Simulation summary

compound & case & functional & remark & ΔE_a,app (covered − clean), with gas-phase reference states [eV] \\
\hline
reaction Ru(tmm)(CO)3* → Ru(CO)3* + tmm* on Ru(0001) precovered with 1.9 tmm per nm² & 1.59 nm² cell, tmm: trimethylenemethane & rev-vdW-DF2 & this method missed its lab check on clean surfaces' barriers; DFT didn't follow the whole path; the clean surface's value is doubtful; it binds differently on the clean surface & 0.97 \\
reaction MoCp(CO)2(NO)* → MoCp(CO)(NO)* + CO* on Mo(110) precovered with 1.7 (Cp) per nm² & periodic surface cell of 1.75 square nanometres & optB88-vdW//rev-vdW-DF2 & the same calculation in rev-vdW-DF2 missed its lab check on clean surfaces' barriers; the clean surface's value is doubtful & -0.26 \\